DFT results

At the PBEsol on HSE06 geometries level, In incorporated on the Ga sublattice neighboring Li incorporated on the Ga sublattice in wurtzite GaN (P63mc, no. 186) (charge -1, spin 1/2, about Cs symmetry, nucleus: Ga with 4 N at 1.88 to 1.97 Å, 3.85 Å from the atom with the most spin, mean of 2 alike) (remark: the isotropic part lacks core polarization) shows an isotropic hf interaction constant a of ⁶⁹Ga of -16.6 MHz and a b(⁶⁹Ga) (axial hf term, A∥ = a + 2b) of 0.44 MHz.